Calculated properties

formula; symmetry; system; method; remark; result
Cu2ZrTe3; C2/m; interstitial H, in the growth that favours it most; r²SCAN+rVV10 with HSE06 band edges; -; "formation energy with Fermi level at valence band top (charge +1) 1.64 eV; formation energy with Fermi level at valence band top (charge 0) 1.58 eV; formation energy with Fermi level at valence band top (charge -1) 1.65 eV"
r-boron monosulfide; -; bromine substituting for sulfur (Br_S), at the allowed chemical potentials that minimize its formation energy; r²SCAN+rVV10 with HSE06 band edges; -; "formation energy with Fermi level at valence band top (charge +1) 1.98 eV; formation energy with Fermi level at valence band top (charge 0) 3.72 eV; formation energy with Fermi level at valence band top (charge -1) 6.38 eV; formation energy with Fermi level at valence band top (charge -2) 8.51 eV; formation energy with Fermi level at valence band top (charge -3) 11.21 eV"
orthorhombic Sr2CaP2; Ibam, #72; phosphorus interstitial (P_i), at the allowed chemical potentials that minimize its formation energy; r²SCAN+rVV10 with HSE06 band edges; further charges may be stable; "formation energy with Fermi level at valence band top (charge +3) 1.87 eV; formation energy with Fermi level at valence band top (charge +2) 1.47 eV; formation energy with Fermi level at valence band top (charge +1) 1.46 eV; formation energy with Fermi level at valence band top (charge -1) 2.75 eV; formation energy with Fermi level at valence band top (charge -2) 4.97 eV; formation energy with Fermi level at valence band top (charge -3) 7.64 eV"
HgCdTe2; P3m1; interstitial Cd, in the growth that favours it most; r²SCAN+rVV10 with HSE06 band edges; further charges may be stable; formation energy with Fermi level at valence band top (charge +2) 0.48 eV